First-principles data

At the PBEsol (partly with r2SCAN force constants) + T-matrix and Boltzmann transport level, interstitial Co in wurtzite AlN in P63mc (charge +1, 2 unpaired electrons, no free-carrier scattering, averaged over directions) (remark: the same calculation in r2SCAN missed its lab check on dopants that give free carriers; the defect's scattering is probably a little low; leaves out scattering by the defect's spin or reorientation) shows a lattice thermal conductivity κL (300 K, 1e17 defects/cm³) of 312 W m⁻¹ K⁻¹, a lattice thermal conductivity (LTC) with 1 × 10^18 defects/cm^3 at room temperature of 305 W m⁻¹ K⁻¹, a κph (T = 300 K, n_def = 1 × 10¹⁹ cm⁻³) of 260 W m⁻¹ K⁻¹, a κL at room temperature with 1 × 10²⁰ defects/cm³ of 139 W m⁻¹ K⁻¹ and a κL at room temperature with 1 × 10²¹ defects/cm³ of 46.3 W m⁻¹ K⁻¹. At the PBEsol (partly with r2SCAN force constants) + T-matrix and Boltzmann transport level, Nb on the Si site in 4H-silicon carbide (4H, Si(k) site, charge state -1, 2 unpaired electrons, free-carrier scattering neglected, directionally averaged) (remark: the same calculation in r2SCAN missed its lab check on dopants that give free carriers; the defect's scattering is probably a little low; leaves out scattering by the defect's spin or reorientation; rough, as its electronic state depends on the k-points; sensitive to a small gap between the defect's levels) shows a lattice thermal conductivity κL (300 K, 1e17 defects/cm³) of 420 W m⁻¹ K⁻¹, a lattice thermal conductivity (LTC) with 1 × 10^18 defects/cm^3 at room temperature of 387 W m⁻¹ K⁻¹, a κph (T = 300 K, n_def = 1 × 10¹⁹ cm⁻³) of 290 W m⁻¹ K⁻¹ and a κL at room temperature with 1 × 10²⁰ defects/cm³ of 151 W m⁻¹ K⁻¹. According to HSE06 (partly with r2SCAN force constants) + T-matrix and Boltzmann transport, interstitial C in beta-Ga2O3 in C2/m (charge +4, no free-carrier scattering, averaged over directions) (remark: the same calculation in r2SCAN missed its lab check on dopants that give free carriers; the defect's scattering is probably a little low; rough, as a distortion around the defect is nearly unstable) has a lattice thermal conductivity κL (300 K, 1e17 defects/cm³) of 16.2 W m⁻¹ K⁻¹, a lattice thermal conductivity (LTC) with 1 × 10^18 defects/cm^3 at room temperature of 15.9 W m⁻¹ K⁻¹, a κph (T = 300 K, n_def = 1 × 10¹⁹ cm⁻³) of 14.1 W m⁻¹ K⁻¹, a κL at room temperature with 1 × 10²⁰ defects/cm³ of 8.63 W m⁻¹ K⁻¹ and a κL at room temperature with 1 × 10²¹ defects/cm³ of 3.24 W m⁻¹ K⁻¹. At the PBEsol (partly with r2SCAN force constants) + T-matrix and Boltzmann transport level, a B interstitial in wurtzite gallium nitride (charge state +1, free-carrier scattering neglected, defect concentration 1 × 10²⁰ cm⁻³, directionally averaged) (remark: the same calculation in r2SCAN missed its lab check on dopants that give free carriers; the defect's scattering is probably a little low) shows a lattice thermal conductivity κL at room temperature with the defect modeled as a massless force-constant perturbation of 116 W m⁻¹ K⁻¹.